Simulation summary

Formula & Symmetry & Case & Method & Remark & Result \\
\hline
monoclinic Hf$_2$Te$_3$ & P2$_1$/m & - & DFT (r2SCAN) & - & cell parameter a 7.306 Å; unit-cell edge length b 4.021 Å; length of lattice vector c 10.02 Å; calculated density 8.630 g/cc; average nearest-neighbor distance ⟨d$_{NN}$⟩ 2.868 Å; cell angle beta (conventional cell) 104.7 deg \\
Zr4CoAg & P4/mcc & Hf substituting for Zr, 1 in 16 & DFT (r2SCAN) & doubtful: the cells may differ in a second way, such as a distortion that only some of them made, so their differences needn't come from the stated change & cell parameter a 6.623 Å; length of lattice vector c 5.430 Å; ⟨d$_{NN}$⟩ (dopant site, 2-fold coordination) 2.608 Å; lattice volume change on a per-atom basis -0.220 % \\